{"formula": "a-Si-La-Al-O (cation ratio Si:La:Al = 69:21:10)", "xc": "r²SCAN+rVV10", "remark": "a learned potential made the glass", "mean Born effective charge (BEC) on aluminum atoms [e]": 2.73, "mean Born effective charge (BEC) on lanthanum atoms [e]": 3.90, "mean Born effective charge (BEC) on oxygen atoms [e]": -1.81, "mean Born effective charge (BEC) on silicon atoms [e]": 3.25}
{"formula": "amorphous Ge29Si13Te42Se16", "xc": "r²SCAN+rVV10", "remark": "a learned potential made the glass", "mean Born effective charge (BEC) on germanium atoms [e]": 1.95, "mean Born effective charge (BEC) on selenium atoms [e]": -1.65, "mean Born effective charge (BEC) on silicon atoms [e]": 2.09, "mean Born effective charge (BEC) on tellurium atoms [e]": -1.36}
{"formula": "a-Al₁₈.₆Si₁₈.₆O₅₈.₄N₄.₄", "xc": "r²SCAN+rVV10", "remark": "a learned potential made the glass", "mean Born effective charge (BEC) on aluminum atoms [e]": 2.75, "mean Born effective charge (BEC) on nitrogen atoms [e]": -2.04, "mean Born effective charge (BEC) on oxygen atoms [e]": -1.74, "mean Born effective charge (BEC) on silicon atoms [e]": 3.19}
{"formula": "amorphous La46Hf31Al23 oxide", "xc": "r²SCAN+rVV10", "remark": "a learned potential made the glass", "mean Born effective charge (BEC) on aluminum atoms [e]": 2.75, "mean Born effective charge (BEC) on hafnium atoms [e]": 4.67, "mean Born effective charge (BEC) on lanthanum atoms [e]": 4.12, "mean Born effective charge (BEC) on oxygen atoms [e]": -2.40}
{"formula": "amorphous silicon-arsenic-selenium (23 at.% Si, 27 at.% As and 50 at.% Se)", "xc": "r²SCAN+rVV10", "remark": "a learned potential made the glass", "mean Born effective charge (BEC) on arsenic atoms [e]": 0.37, "mean Born effective charge (BEC) on selenium atoms [e]": -1.21, "mean Born effective charge (BEC) on silicon atoms [e]": 2.20}
{"formula": "a-Zn-Ge-Al-O (cation ratio Zn:Ge:Al = 67:28:5)", "xc": "r²SCAN+rVV10", "remark": "a learned potential made the glass", "mean Born effective charge (BEC) on aluminum atoms [e]": 2.78, "mean Born effective charge (BEC) on germanium atoms [e]": 3.38, "mean Born effective charge (BEC) on oxygen atoms [e]": -1.92, "mean Born effective charge (BEC) on zinc atoms [e]": 2.11}
{"formula": "amorphous Zn43In33Ga24 oxide", "xc": "r²SCAN+rVV10", "remark": "a learned potential made the glass", "mean Born effective charge (BEC) on gallium atoms [e]": 2.89, "mean Born effective charge (BEC) on indium atoms [e]": 3.21, "mean Born effective charge (BEC) on oxygen atoms [e]": -2.07, "mean Born effective charge (BEC) on zinc atoms [e]": 2.12}
{"formula": "amorphous Si52H25C23 at 2.187 g/cm³", "xc": "r²SCAN+rVV10", "remark": "a learned potential made the glass", "mean Born effective charge (BEC) on carbon atoms [e]": -2.71, "mean Born effective charge (BEC) on hydrogen atoms [e]": -0.56, "mean Born effective charge (BEC) on silicon atoms [e]": 1.46}